DFT results

interstitial H in amorphous InGaZnO4 of low density (5.24 g/cm³) (168-atom sample no. 6, Fermi level at the conduction band minimum, against ½H2) was studied in DD-PBE0 (remark: a learned potential made the glass; not checked against measurements), where its formation energy at the most stable site in charge state -1 (hydride only at charge -1) equals -0.32 eV.
Within ωB97M-V//ωB97X-D3(BJ), the gas-phase dissociation WO2(OMe)2⁻ → WO(OMe)2 + O⁻ (remark: not checked against measurements) is found to have a D(0 K) of 6.24 eV.
TiO2 anatase ((001) film strained 50% of the way to the lattice of SrVO3, space group I41/amd, the ideal anatase cell's axes a ≤ b) was studied in DFT (LDA) (remark: the same calculation in PBEsol on the r2SCAN+rVV10 structure missed its lab check), where its clamped-ion permittivity ε∞,a equals 6.91, its ε∞ along b equals 6.91 and its c-axis electronic dielectric constant equals 6.32.
A vacancy of Si in β-Si3N4 (space group P63/m) (in its lowest form at each charge) was studied in hybrid DFT (HSE06) (remark: the supercell may bias an open shell's anisotropy; not checked against measurements), where its variation in defect formation energy with Fermi level at the top of the valence band, charge state -1, isotropic volume change of -1.5% equals -45 meV, its variation in defect formation energy with Fermi level at the top of the valence band, charge state -1, isotropic volume change of +1.5% equals 22 meV, its formation energy at -2% (001) biaxial strain relative to the unstrained crystal, charge state -1, Fermi level at the valence band maximum equals -268 meV, its formation energy at +2% (001) biaxial strain relative to the unstrained crystal, charge state -1, Fermi level at the valence band maximum equals 63 meV, its formation enthalpy change of the defect in charge state -1 with uniaxial loading along [100] to -1% strain, preferred orientation, Fermi energy at the valence-band edge equals -112 meV and its formation enthalpy change of the defect in charge state -1 with uniaxial loading along [100] to +1% strain, preferred orientation, Fermi energy at the valence-band edge equals -64 meV.
Within RPBE, Ga-doped Ir(111) with 0.25 ML Ga substituted in the surface layer (remark: the added element's arrangement is assumed) is found to have a work function φ of 5.00 eV.
an interstitial O2 in amorphous InGaZnO_x (In:Ga:Zn = 5:1:3) (charge -1, as a superoxide ion, with O bonded to Zn at 2.15 Å, In at 2.43 Å, and O bonded to In at 2.50 Å) was studied in DFT (r2SCAN) (remark: a learned potential made the glass), where its O–O bond distance equals 1.322 Å, its maximum harmonic wavenumber ν̃_max of the defect atoms, host held fixed equals 1184 cm-1 and its average Bader charge of those O atoms equals -0.40 e.
Within PBE0-D3(BJ)//ωB97X-D3(BJ), the gas-phase dissociative ionization e⁻ + Me2SO2 → CH3SO2CH2⁺ (rearranged) + H + 2 e⁻ (parent molecule: dimethyl sulfone) (remark: not checked against measurements) is found to have a thermochemical threshold at 0 K of 11.90 eV.
Within r²SCAN+rVV10, SiMe3F adsorbed on hydroxylated monoclinic ZrO2(-111), with 4.5 bridging OH per nm² (coverage 0.75 per nm², intact) (remark: at best metastable, as a reacted form is lower in r2SCAN+rVV10) is found to have an adsorbate charge state from Bader charge analysis (net charge, electron gain negative) of 0.00 e and a vacuum-level change caused by the adsorbate of -0.56 eV.